Computed values

At the LAK ΔSCF on r2SCAN geometries level, an O atom (neighbours Ga at 1.86 Å (which has 5 O), Ga at 1.87 Å (4 O), Ga at 1.93 Å (5 O)) in amorphous In-Ga-Zn oxide (In:Ga:Zn = 2:3:1) (defect-free, quenched sample 4) (remark: not checked against measurements; a learned potential made the glass) shows an oxygen 1s core-level binding energy minus its mean value in the film without defects of 0.91 eV. According to DFT (r2SCAN), cubic BN (F-43m) doped with S on 6.25% of the N sites (5.3×10²¹ cm⁻³) (periodic dopants in the neutral charge state, lattice vectors of the r2SCAN-relaxed undoped host, spin-orbit effects omitted) (remark: not checked against measurements) has an avg. energy of the S d level in the CB (vs. VBM) of 7.55 eV, a lowest energy of the sulfur d level in the conduction band, referenced to the top of the valence band of 7.32 eV, a highest energy of the S d manifold in the CB relative to the VB edge of 7.81 eV, a S d-level filling in the conduction band of 0.0 % and a S site-projected character of the CB-resonant S d state of 34 %. At the r2SCAN+rVV10//rev-vdW-DF2 level, the reaction 5 HfSi(s) + Si2Cl6(g) → 7/2 HfSi2(s) + 3/2 HfCl4(g) (remark: this method missed its lab check, putting depositions too far uphill) shows a ΔE_elec of reaction of -1.58 eV, a Gibbs free energy change at 200 °C for gaseous reactants and products each at 1 bar of -2.12 eV, a Gibbs free energy change at 300 °C for gaseous reactants and products each at 1 bar of -2.21 eV and a Gibbs free energy change at 400 °C for gaseous reactants and products each at 1 bar of -2.31 eV. At the PBE0-D3(BJ)/SMD//B3LYP-D4 level, cleavage of the B–N bond between B(NH₂)₂ and NHB(NH₂)₂ by HF (aq), cluster model of BN (3 additional explicit H₂O, etchant at 1 mol L⁻¹, associative reaction path) (remark: this method missed its lab check; in ωB97M-V/SMD it lies below a neighboring minimum, so is no barrier from that side) shows a G_rel of the 2nd TS (H transfer, 25 °C, reference: reactants at infinite separation) of 17.5 kJ mol⁻¹ and a G(TS3, H transfer) − G(isolated reactants) at 25 °C of 15.1 kJ mol⁻¹. According to r2SCAN ΔSCF on r2SCAN+rVV10 geometries, a surface Ta atom (bonded to 5 N, and to O of the adsorbate; 0.3 Å below the adsorbate-free surface's top heavy atom) beside reacted MoOCl4 (split into Cl4Mo (on N and Ta) and O (on Ta)) on TaN(100) (cubic, clean, distorted) (surface coverage 0.65 nm⁻²) (remark: its lab check passed, but had no case like this; the thin slab distorts; the surface is metastable, as it has a lower form; the slab is probably too thin, so it may be 0.4 eV off; its calibration, in a metal, may not carry over; other products may be lower) has a Ta 4f7/2 binding energy (referenced to the Fermi level, calibrated to one measured line) of 24.87 eV. At the RPBE//rev-vdW-DF2 level, the reaction Cu(P(CH3)3)(acac)* → Cu(P(CH3)3)* + acac* on Al-terminated θ-CuAl2(001) precovered with 1.6 acac per nm² (1.83 nm² cell, acac: acetylacetonate) (remark: the layer rearranges into a higher form than its reference, and a lower one may exist; only an estimate, as no saddle converged; the clean surface's value is doubtful) shows a transition-state destabilisation relative to the clean surface, both energies referenced to the gas (positive = less stable) of 0.96 eV. According to HSE06 on r2SCAN geometries, a Zn atom (bonded to 5 O; 2.56 Å from the defect) at interstitial H (charge +1; as a hydroxyl; nearest metals In at 2.4 Å, Zn at 2.4 Å, Zn at 2.5 Å, Zn at 2.6 Å and Zn at 2.7 Å) in In-Ga-Zn oxide (amorphous, 2:1:3 metal atomic ratio) (remark: such values missed their lab check; a learned potential made the glass) has a ⁶⁷Zn quadrupolar coupling constant C_Q of -7.8 MHz. At the HSE06 on r2SCAN geometries level, an O atom (bonded to 3 Ga; 2.96 Å from the defect) at interstitial H (charge -1; as a hydroxyl; nearest metals Ga at 2.6 Å, In at 2.7 Å, Ga at 2.8 Å, Ga at 3.1 Å and Ga at 3.2 Å) in amorphous In-Ga oxide (In:Ga = 1:5) (remark: such values missed their lab check; a learned potential made the glass; metals trap two of the electrons, and in HSE06 such forms are almost never as stable as charge +1; includes a lasting rearrangement of the glass) shows an oxygen-17 quadrupolar coupling C_Q of 6.50 MHz. At the r2SCAN+rVV10 level, the reaction Ga(CH3)3(g) → Ga(CH3)2* + CH3* (dissociative adsorption; Ga(CH3)2 goes to the N atom and CH3 to the In atom) at two bonded surface atoms (bare In and bare N) on clean InN(11-20) (1.40 nm² cell) (remark: this method missed its lab check on barriers; a barrierless path may exist) shows an Ea from the adsorbed state of 0.17 eV, an apparent barrier referenced to separated reactants of -1.82 eV and a reverse activation energy of 0.37 eV. According to PBEsol + harmonic transition-state theory on rescaled r2SCAN geometries and vibrations, chlorine hopping between interstitial positions in HfN (space group Fm3̄m, No. 225) (host N pushed off its site and replaced by Cl in the relaxed initial state) (remark: not checked against measurements; the small cell strains the interstitial, raising its energy; the small cell strains the saddle, raising its energy; most of the impurity would be trapped at vacancies, so a measured diffusivity would be lower) has a log₁₀[D(100 °C)/(m² s⁻¹)] of -33.4, a log₁₀[D(400 °C)/(m² s⁻¹)] of -21.7, a log₁₀[D(800 °C)/(m² s⁻¹)] of -16.3, a diffusion Ea (local Arrhenius slope, 400 °C) of 1.94 eV and a common logarithm of the diffusion frequency factor D₀ in m²/s at 400 °C of -7.2. According to DFT (LDA), t-phase Hf₀.₅Zr₀.₅O₂ (space group P42/nmc) with 6.25 cation% Y and 3.12 cation% W (stress-free, Zr₁₅Hf₁₄Y₂WO₆₄ SQS supercell, one configuration) (remark: the same calculation in r2SCAN+rVV10 missed its lab check) has a relative energy (polar Pca2_1 phase = 0) of 16.4 meV per formula unit. According to r2SCAN with half a core hole, a hydroxyl's O at interstitial H (charge +1) in In-Ga-Zn oxide (amorphous, 1:2:1 metal atomic ratio) (remark: such values missed their lab check; a learned potential made the glass; some sites include a lasting rearrangement of the glass) has a 1-sigma spread of the intensity-weighted mean energy of the O K-edge absorption over 32 sites of 0.28 eV, a centre of gravity of the oxygen K-edge absorption spectrum over 528–548 eV, with 1 eV broadening and calibration to the measured peak of ZnO, averaged across the 8 sites with 2 Ga as bonded neighbours of 540.38 eV, an O K-edge XAS centroid (528–548 eV, 1 eV broadening, calibrated to the measured ZnO peak), averaged over the 5 sites bonded to 1 Ga and 1 Zn of 540.28 eV, an O K-edge XAS centroid (528–548 eV, 1 eV broadening, calibrated to the measured ZnO peak), averaged over the 3 sites bonded to 2 In and 1 Zn of 539.84 eV, an O K-edge XAS centroid (528–548 eV, 1 eV broadening, calibrated to the measured ZnO peak), averaged over the 5 sites bonded to 1 In and 1 Ga of 540.36 eV and a spectral center of mass of the oxygen K-edge XAS within 528–548 eV, after 1 eV broadening and alignment to the measured ZnO peak, mean over the 3 oxygen sites whose bonded neighbors are 1 indium, 1 gallium and 1 zinc of 540.26 eV. According to B2GP-PLYP-D3(BJ)//ωB97X-D3(BJ), gaseous CuCl(NCMe) (name: (acetonitrile)chlorocopper) (remark: not checked against measurements) has an E(neutral) − E(anion) at the rearranged anion geometry of 2.45 eV. At the r2SCAN+rVV10 level, the reaction F(g) → F(surface) on Ru(101̄0) slab, initially bare, with F surface coverage of 4.4 atoms per square nanometre (simulation cell with a 0.92 nm² cross-section parallel to the surface) (remark: this method missed its lab check; its electronic state is in doubt; r2SCAN+rVV10's magnetism here may be an artefact) shows an average reaction energy from zero to this coverage of -4.43 eV. According to HSE06 on r2SCAN+rVV10 geometries, polar orthorhombic (Pca21) Hf0.5Zr0.5O2 with Be on 3.12% of the cation sites and compensating vacancies on 1.56% of the O sites ((111) film at 0% biaxial strain, one quasi-random Zr16Hf15BeO63 cell) (remark: not checked against measurements) has a calculated Eg (counting any defect levels) of 5.43 eV. According to ωB97M-V/C-PCM//B3LYP-D4, the aqueous cleavage of the Si-Ge bond of Si(GeH3)(OH)2-GeH3 (a cluster model of SiGe) by F⁻ (no further explicit waters, etchant at 1 mol/L, associative path) (remark: this method missed its lab check; in ωB97M-V/SMD it lies below a neighboring minimum, so is no barrier from that side; with so few waters the separated reactants lie too high, so the etchant seems too reactive) has a relative free energy of TS2 at 25 °C (Si-Ge cleavage, separated reactants taken as zero) of -63.7 kJ mol⁻¹. At the DFT (r2SCAN) level, an O atom (bonded to 4 Ga; 3.94 Å from the defect) at an O vacancy holding one H (charge +1; as H on metal; the missing O was bonded to 2 Ga and 1 Zn; nearest metals Ga at 1.7 Å, Ga at 2.2 Å, Zn at 2.7 Å, Ga at 2.9 Å and Ga at 3.5 Å) in In-Ga-Zn oxide (amorphous, 1:4:1 metal atomic ratio) (remark: such values missed their lab check; a learned potential made the glass) shows an oxygen-17 quadrupolar coupling C_Q of 1.75 MHz and an EFG asymmetry parameter η of 0.16. According to DFT (r2SCAN), Ag_C in NbC (space group Fm3̄m, No. 225) (remark: not checked against measurements) has an Ag impurity formation energy, referenced to bulk Ag and diamond of 4.85 eV. At the HSE06-D3(BJ) on r2SCAN+rVV10 geometries level, a bilayer of HfSSe (Se-Hf-S from the bottom) on GaSe in AbbA BcA stacking (sites lettered from the bottom, anions in capitals, strained to a common lattice) (remark: not checked against measurements) shows an electrostatic potential jump from the vacuum below to the vacuum above of 26.8 mV. According to HSE06 ΔSCF on r2SCAN geometries, an In atom (neighbours O at 2.10, 2.20, 2.23, 2.24 and 2.41 Å; H at 1.80 Å; nearest metal Zn at 3.09 Å; 1.8 Å from the defect) at an O vacancy with one H 3.4 Å away (charge -1; as H on metal; the missing O was bonded to 3 In and 1 Ga; the metals nearest to the vacant site are Ga at 1.5 Å, Zn at 1.9 Å, Ga at 2.2 Å, Zn at 3.2 Å and Ga at 3.3 Å) in amorphous InGaZnO4 (remark: not checked against measurements; a learned potential made the glass; metals trap two of the electrons, and in HSE06 such forms are almost never as stable as charge +1; without the cell's charged background, about 0.2 eV higher per unit of positive charge) has an indium 3d core-level binding energy minus its mean value in the film without defects of -0.33 eV. According to HSE06 ΔSCF on r2SCAN+rVV10 geometries, a C atom (bonded to H, 2 C and Zr; one of 5 alike) of intact adsorbed ZrCp(NMe2)3 on bare monoclinic ZrO2(-111) (coverage 0.75 per nm²) (remark: not checked against measurements) has a ΔEB(C 1s) relative to C(H, 2 C, Zr) in gaseous ZrCp(NMe2)3 of 0.28 eV. At the HSE06//r2SCAN+rVV10 level, the removal of one surface atom as H2O(g) on hydroxylated α-Al2O3(1-102), with 4.1 terminal OH and 4.1 bridging OH per nm², after adsorbing 4.9 HF per nm² (simulation cell with a 1.22 nm² cross-section parallel to the surface) (remark: not checked against measurements; an upper bound; the starting surface has a lower form) shows a ΔE_removal at the most favorable site found, with any ligands drawn from the surface of 0.55 eV. According to r2SCAN+rVV10//rev-vdW-DF2, the elementary step NiCl₂* → NiCl* + Cl* on NiSi(111) (Ni/Si termination, H precoverage 2.6 nm⁻²) (1.16 nm² of surface per periodic cell) (remark: the same calculation in rev-vdW-DF2 missed its lab check on clean surfaces' barriers; the layer rearranges into a higher form than its reference, and a lower one may exist) has a reverse activation barrier from the separately adsorbed products of 0.83 eV, an energy of the activated complex relative to the reactant in the gas phase of -3.27 eV and a transition-state destabilisation relative to the clean surface, both energies referenced to the gas (positive = less stable) of 0.53 eV. At the DFT (r2SCAN) level, the Ti-decorated Σ9 [11̄0] (221) symmetrical tilt GB in CsCl-type NiAl (Ti on Ni sites) (4.06 solute atoms/nm²) (remark: a lower structure may exist) shows a shortest titanium-nickel distance of 2.52 Å, a shortest titanium-aluminum distance of 2.61 Å, a titanium solute charge by Bader partitioning of 1.04 e and a solute-induced expansion normal to the boundary (relative to the clean boundary) of 0.26 Å. At the LDA on r2SCAN+rVV10 geometries level, a free-standing (111) film of 6 cation layers cut from polar orthorhombic (Pca21) ZrO2 (polar axis c, with 1 × (OH⁻ added on the positive face and H⁺ added on the negative face), doped with 1 Sr for Zr and 1 O vacancy per 46 Å² cell, dopants in the middle layers) (remark: not checked against measurements; the doped film is only metastable) shows a dopant solution energy (rocksalt SrO consumed, monoclinic ZrO₂ formed) of 1.146 eV per Sr. At the RPBE on rescaled r2SCAN geometries level, one carbon atom introduced into the amorphous W₄N structure (in one cell, at the highest saddle of the easiest endless path, with nearby atoms W 1.94, W 1.96, W 2.22, W 2.28, W 2.30 Å away, without zero-point energy) (remark: not checked against measurements; the glass itself settled at a site, which makes this unsure; a cell of the glass isn't fully settled; the settled glass's own saddles weren't calculated, which makes the barrier unsure; a most stable site has a host atom moved to another place, and a lower one may have been missed; for H in metallic glasses such barriers are mostly above the measured ones; a learned potential made the glass) shows a diffusion energy barrier of 2.35 eV. At the binary-encounter-Bethe (BEB) theory on G0W0 levels//ωB97X-D3(BJ) level, gaseous AsH2(SiH3) (name: (silyl)arsine) (remark: not checked against measurements) shows an electron-impact TICS at 10 eV of 0.0384 Å², an electron-impact TICS at 12 eV of 0.550 Å², an electron-impact TICS at 15 eV of 2.16 Å², an electron-impact TICS at 20 eV of 4.78 Å², an electron-impact TICS at 30 eV of 8.04 Å² and an electron-impact TICS at 50 eV of 9.81 Å². At the optB88-vdW//rev-vdW-DF2 level, the reaction CH₃OH* → CH₃O* + H* on Rh(211) precovered with 1.7 hfac per nm² (1.78 nm² cell, hfac: hexafluoroacetylacetonate) (remark: not checked against measurements; the layer has a lower arrangement that the search missed; the search may have missed a lower arrangement of the layer) shows a ΔE_rxn (species adsorbed separately) of -0.10 eV. At the HSE06-D3(BJ)//r2SCAN+rVV10 level, the etch step (*Ge)3GeH + Br(g) → (*Ge)3Ge• + HBr(g) (Br• taking H) on H/Ge(111) at a coverage of one H on every top-layer Ge atom (computational cell spanning 1.25 nm² in the surface plane) (remark: its k-points omit Γ, so the gap may be too wide) shows a calculated band gap of the thin slab before the reaction step, including surface states of 1.82 eV, a highest occupied level of the slab relative to the vacuum level before reaction of -4.87 eV, a LUMO level of the slab before the etch step (E_vac = 0) of -3.05 eV, a calculated thin-slab band gap including surface states after the reaction step and removal of any gaseous product of 0.92 eV, a highest occupied orbital energy ε_HOMO of the slab relative to E_vac (post-step, any volatile product removed) of -4.88 eV and a lowest unoccupied energy level of the slab relative to vacuum after the reaction step and removal of any gaseous product of -3.96 eV. At the hybrid DFT (HSE06) level, a Si atom (bonded to 1 H at 1.49 Å and 3 Si at 2.31 to 2.53 Å; 3.9 Å from the defect's centre; 0.9 Å into the Si from the interface) at a regular Si-Si bond with added H (charge -1; 0.3 Å into the amorphous SiO2 from the interface) in a stack of SiO₂/Si(001) interface (remark: one small model of the interface; the passivant doesn't stay bonded at the defect) shows a ground-state Si partial charge from intrinsic atomic orbitals of -0.01 e. According to DFT (r2SCAN), a Zn atom (bonded to 4 O; 1.83 Å from the defect) at an O vacancy (charge +2; the missing O was bonded to 1 In and 3 Zn; nearest metals Zn at 1.8 Å, Zn at 2.0 Å, Zn at 2.2 Å, In at 2.4 Å and Ga at 3.5 Å) in In-Ga-Zn oxide (amorphous, 1:1:4 metal atomic ratio) (remark: not checked against measurements; a learned potential made the glass; without the cell's charged background, about 0.2 eV higher per unit of positive charge; with the core hole its sign may differ) has a Zn 1s binding energy shift in the initial-state approximation, relative to the Zn mean in the pristine film of 0.45 eV and an initial-state zinc 1s core-electron binding energy minus that of the same atom without the defect of -0.09 eV. At the rev-vdW-DF2//r2SCAN+rVV10 level, the reaction HF(g) → HF(surface, split or whole) on fluorinated monoclinic HfO₂(001), with 7.6 bridging F per nm², after adsorbing 7.6 HF per nm² (simulation cell with a 1.05 nm² cross-section parallel to the surface) (remark: not checked against measurements; a rebuilt layer, which a real surface needn't reach; the starting surface has a lower form) shows an average reaction energy from zero to this coverage of -1.29 eV and an average reaction energy from 5.7 per nm² to this coverage of -1.09 eV.